DFT results

Al$_{5}$P$_{3}$Bi$_{2}$ (space group R3m, no. 160), at the lattice parameters of Al$_{5}$P$_{3}$Sb$_{2}$ by PBEsol => lowest optical phonon frequency at Γ (imaginary shown as negative) 21.30 cm⁻¹
Re$_{2}$CoSn$_{3}$ (space group Cmmm, no. 65) by r2SCAN (remark: doubtful: the cells may be in different spin or electronic states, so their differences needn't come from the stated change) => lowest optical phonon frequency at Γ (imaginary shown as negative) -104.7 cm⁻¹
Zr3RhNi2 (space group P4/mmm) by HSE12s (remark: doubtful: this method may have relaxed the cell to another structure than the given one) => lowest optical phonon frequency at Γ (imaginary shown as negative) 46.91 cm⁻¹
RaN$_{2}$ (space group C2/c, no. 15) by PET-MAD-S 1.6 (machine-learned potential) => lowest optical phonon frequency at Γ (imaginary shown as negative) 25.77 cm⁻¹
HfTaIn$_{4}$ (space group P4/mmm, no. 123), ε$_{biax}$ = +2% in the (001) plane, all other strains zero by HSE06 => lowest optical phonon frequency at Γ (imaginary shown as negative) 59.82 cm⁻¹
MgZn$_{2}$O$_{3}$ (space group P3m1, no. 156), at 5 GPa by PBEsol => lowest optical phonon frequency at Γ (imaginary shown as negative) 78.17 cm⁻¹, mean κ$_{lat}$ (T = 300 K) 34.76 W/m-K, κ$_{L}$ (⊥ c, 300 K) 38.06 W/m-K, κ$_{L}$,c(300 K) 28.16 W/m-K, mean κ$_{lat}$ of the monoisotopic crystal at room temperature 37.73 W/m-K
CsAlSi (space group P-6m2) by PET-OMAD-S (machine-learned potential) => lowest optical phonon frequency at Γ (imaginary shown as negative) 70.77 cm⁻¹
MgCd$_{2}$S$_{3}$ (space group P3m1, no. 156) by CAM-B3LYP => lowest optical phonon frequency at Γ (imaginary shown as negative) 31.42 cm⁻¹
Cs$_{2}$AuAs (space group Cmcm, no. 63), at 4 GPa by r2SCAN => lowest optical phonon frequency at Γ (imaginary shown as negative) 44.68 cm⁻¹
ordered AgBr$_{0.2}$I$_{0.8}$ (space group I4/mmm, no. 139) by PBEsol => lowest optical phonon frequency at Γ (imaginary shown as negative) 16.98 cm⁻¹, ε$_{∞}$ (isotropic average) 7.906, long-wavelength refractive index n$_{∞}$ averaged over polarisation directions 2.812
hcp Al (space group P63/mmc) by vdW-DF3-opt1 => lowest optical phonon frequency at Γ (imaginary shown as negative) 133.8 cm⁻¹
ZrPd3B (space group Pm-3m) by LDA => lowest optical phonon frequency at Γ (imaginary shown as negative) -94.47 cm⁻¹
Al$_{4}$Sn (space group I4/m, no. 87) by MACE-MPA-0 (machine-learned potential) => lowest optical phonon frequency at Γ (imaginary shown as negative) 123.9 cm⁻¹
Li2GaScO4 (space group I-4), on the lattice of Li2GaAlO4 by r2SCAN => lowest optical phonon frequency at Γ (imaginary shown as negative) 214.9 cm⁻¹
KAgPo (space group P4/nmm) by PET-MAD-S 1.6 (machine-learned potential) => lowest optical phonon frequency at Γ (imaginary shown as negative) 25.55 cm⁻¹
BaCu$_{2}$As$_{2}$ (space group P4/nmm, no. 129), shear strain of +3.6% between the [001] and [100] directions by r2SCAN => lowest optical phonon frequency at Γ (imaginary shown as negative) 55.72 cm⁻¹